Calculated properties

Formula & Space group & Case & Method & Average volume per atom [Å³ per atom] \\
\hline
InAl5P5Sb & Cm & - & GFN1-xTB (tight binding) & 22.6 \\
ordered AlAs$_{0.125}$P$_{0.375}$Sb$_{0.5}$ & No. 5 & - & DFT-PBEsol & 24.8 \\
W3Co2Al3 & P-62m & -2.4% biaxial strain in the (11-20) plane & MACE-MPA-0 (machine-learned potential) & 14.0 \\
InAt & Fm-3m & - & hybrid DFT (HSE06) & 45.1 \\
GeSc4Se7 & P-3m1 & +2.25% uniaxial strain along [11-20] & rev-vdW-DF2 & 24.1 \\
C$_{26}$H$_{12}$F$_{6}$P$_{2}$S$_{4}$ & No. 2 & - & r²SCAN+D3(BJ) & 11.5 \\
PrAgAl$_{3}$ intermetallic & No. 107 & (100)-plane biaxial strain: +1.5% & DFT-PBEsol & 20.4 \\
WNbSeTe$_{3}$ & No. 156 & - & rev-vdW-DF2 & 24.7 \\
scandium bismuth selenide Sc$_{5}$Bi$_{4}$Se & No. 139 & - & DFT-PBEsol & 25.0 \\
CaMgCd$_{2}$Al$_{2}$ intermetallic & No. 164 & - & SevenNet-0 (machine-learned potential) & 22.4 \\
RhSn4 & P3121 & - & DFT (r2SCAN) & 23.3 \\
BaAs3 & C2/m & +2% uniaxial strain along [001] & DFT (r2SCAN) & 28.3 \\